First-principles data

DFT-PBEsol run on Na₃Ga₃(TeO₆)(AsO₄)₂ (space group P321, no. 150), (101̄1) facet (remark: may be polar) finished: surface energy per unit area = 0.9 J/m²
r2SCAN+rVV10 run on ordered Na₁.₅Li₁.₅Sb (space group P3m1, no. 156) finished: net magnetization = 0.0 Bohr magnetons per atom
DFT-r2SCAN run on WSi2O7 (space group P4bm) finished: ρ = 3.89 g cm⁻³, E_hull (compound itself excluded from the hull) = 42 meV per atom, atomization energy per atom = 6.41 eV atom⁻¹
DFT-PBEsol run on MgSiTe₃ (space group P1̄, no. 2) finished: mean atomic volume = 28 Å³ per atom
r2SCAN+rVV10 run on CsAlTa₈SiTe₈ (space group P4, no. 75) finished: formation energy from the elements = -0.6 eV atom⁻¹
DFT-r2SCAN run on Ni₄₃Au₁₄BeSi (space group P3, no. 143) finished: ρ = 12.17 g cm⁻³, E_hull (compound itself excluded from the hull) = 78 meV per atom, atomization energy per atom = 4.31 eV atom⁻¹, electronic density of states at the Fermi level N(E_F) = 0.89 per eV per atom
DFT-HSE06 run on Ba₅Bi₂Te₂ (space group R3, no. 146) finished: calculated minimum vertical gap between the valence and conduction bands = 1.60 eV, calculated band gap including spin-orbit coupling = 1.13 eV
r2SCAN+rVV10 run on Pb₂LaCl₂F₅ (space group Cmcm, no. 63), (5 1 1) facet finished: surface energy per unit area = 0.4 J/m²
DFT-HSE06 run on CsAg₂I₃ (space group P4̄m2, no. 115) finished: calculated minimum vertical gap between the valence and conduction bands = 3.07 eV, calculated band gap including spin-orbit coupling = 2.83 eV
r2SCANh run on Y₄C₃ (space group I4̄3d, no. 220) finished: mean atomic volume = 17 Å³ per atom
r2SCAN+rVV10 run on Ba₉Hg₂Se₉ (space group I4/mmm, no. 139) finished: mean atomic volume = 35 Å³ per atom
DFT-r2SCAN run on Ti₂OsO₆ (space group P4̄2₁m, no. 113) finished: bulk modulus B_0 = 248 GPa